Simulation summary

DFT-PBEsol predicts that Ba-site Rb (Rb_Ba) in Zn2LaBaSi2 (P-3m1) (11.1% Rb doping) has a density of states within about 0.4 eV of the Fermi level of 0.488 states/eV per atom.
DFT-PBEsol predicts that a W5Ta4Ti(110) slab (P4/mmm) (4.5 Å thick film) (remark: doubtful) has a density of states within about 0.2 eV of the Fermi level of 1.494 states/eV per atom.
DFT-r2SCAN predicts that a Zn2CuRu(11-20) slab (R-3m) (13.4 Å thick film) has a surface energy of 1.74 J/m².
TM gives V2Al2B (Amm2) (remark: doubtful: it includes the strain energy of another functional's geometry) an energy of mixing from V2B3 and V2Al3 in the Cmcm structure of 299.1 meV/atom.
DFT-HSE06 gives the (010) surface of ScZrGa4 (Imm2) (13.1 Å film) a density of states within about 0.2 eV of the Fermi level of 0.408 states/eV per atom.
DFT-PBEsol gives an IrCuS2(110) slab (P21/m) (12.2 Å thick film) an ionization energy of 5.28 eV.
DFT-HSE06 gives Al-site Cu (Cu_Al) in purple plague (Al2Au) (Fm-3m) (1-in-32 replacement) (remark: doubtful) a density of states within about 0.4 eV of the Fermi level of 0.308 states/eV per atom.
HISS predicts that the (001) surface of VNbO4 (C2/m) (18.7 Å film) has a largest spin moment on one atom of 1.631 μB.
DFT-PBEsol predicts that ZrSc2O (P63/mmc) (remark: without LO-TO splitting) has a highest zone-center phonon of 400 cm⁻¹.
DFT-PBEsol predicts that Ru-site Ag (Ag_Ru) in Ru2LaBaGe2 (P4mm) (1-in-8 replacement) has a density of states within about 0.4 eV of the Fermi level of 0.683 states/eV per atom.
DFT-r2SCAN gives a neutral vacant Al site (Va_Al) (site 2 of 2) in Al3Zr12Sc (P4/mmm) (calculated in a cell of 32 atoms) a mean outward shift of the defect site's first shell of neighbours of 0.009 Å and a largest shift of a host atom of 0.046 Å.
DFT-PBEsol gives Pt-site Zn (Zn_Pt) in fluorite-type Al2Pt (Fm-3m) (25% Zn doping) a density of states within about 0.4 eV of the Fermi level of 0.353 states/eV per atom.
DFT-r2SCAN gives Ru-site Ni (Ni_Ru) in Ga3Ru2Mg3 (P-62m) (1-in-6 replacement) a substitution energy of 0.16 eV.
DFT-PBEsol gives a neutral vacant Hf site (Va_Hf) in Mn2NbHf (Fm-3m) (calculated in a cell of 32 atoms) a density of states within about 0.4 eV of the Fermi level of 0.949 states/eV per atom, a spin polarisation near the Fermi level of -35.97 %, a net spin moment of the cell of 8.806 μB and a largest spin moment on one atom of 0.916 μB.
DFT-HSE06 gives a La2LiSbO6(010) slab (P21/c) (8.6 Å thick film) an electron affinity of 2.50 eV.
r²SCAN+rVV10 gives Mo-site Ta (Ta_Mo) in MoYN3 (C2/c) (1-in-8 replacement) a net spin moment of the cell of 1 μB and a largest spin moment on one atom of 0.554 μB.
PBEsol+DMFT predicts that a Ga5Co2Hf(100) slab (I4/mmm) (3.9 Å thick film) has a largest lasting moment of a d shell in the paramagnet of 0.926 μB, a largest instantaneous moment of a d shell of 1.585 μB and a mass enhancement of the quasiparticles of 2.160.
MS-PBEl predicts that an In2NiDy(001) slab (Cmcm) (3.7 Å thick film) has a density of states within about 0.2 eV of the Fermi level of 1.677 states/eV per atom, a spin polarisation near the Fermi level of -32.52 % and a largest spin moment on one atom of 4.447 μB.
HISS gives a WSc(100) slab (P4/nmm) (11.2 Å thick film) a work function of 3.30 eV.
DFT-r2SCAN gives the (100) surface of MnAuO3 (P21/m) (13.3 Å film) (remark: not the ground state) a magnetic moment of 0.67 μB per atom.
vdW-DF gives RhV (Cmmm) (remark: doubtful: it includes the strain energy of another functional's geometry) a formation energy of -0.37 eV per atom.
DFT-r2SCAN gives a CuPd2Mg(110) slab (Fm-3m) (4.3 Å thick film) a mean distance to the nearest neighbour of 2.574 Å, a distance between the film's outermost nuclei of 2.651 Å and a shortest distance between two atoms of 2.544 Å.
DFT-r2SCAN gives V substituting for W in WAlO4 (C2/m) (1 in 6) a net spin moment of the cell of 1 μB and a largest spin moment on one atom of 0.811 μB.
DFT-HSE06 gives Se-site P (P_Se) in MgSe (P42/mnm) (1-in-16 replacement) a substitution energy of 3.02 eV.